Compound, System, Theory, Remark, Result
O vacancy with 2 added H near the interface of Al2O3 on As-terminated In0.5Ga0.5As(001), "1.0 Å from the upper As-terminated (001) face of In0.5Ga0.5As, interface 1, into amorphous Al2O3", TASK, one site in one model; one charge is only metastable; includes a wider rearrangement of the stack; the same calculation in HSE06 missed its lab check, transition level above valence band of In0.5Ga0.5As (0/-1) 1.15 eV
V_P + H near the interface of In0.5Ga0.5As strained to the in-plane lattice of InP(001), "InP side of interface 1, d = 2.3 Å", TASK, one site in one model; the same calculation in HSE06 missed its lab check, transition level above valence band of In0.5Ga0.5As (+2/0) 0.12 eV